Computed values

crystal, space group, functional, result
Zr2Co3Ir, R-3m, r2SCAN, absolute value of the spin moment μ_S at the Zr site (SOC included) 0.22 Bohr magnetons; absolute value of the spin moment μ_S at the Co site (SOC included) 1.65 Bohr magnetons; spin contribution to the total magnetic moment with SOC 3.87 μB per formula unit
CoMg2RhSb2, Ibam, r2SCAN, absolute value of the spin moment μ_S at the Co site (SOC included) 1.22 Bohr magnetons; spin contribution to the total magnetic moment with SOC 1.18 μB per formula unit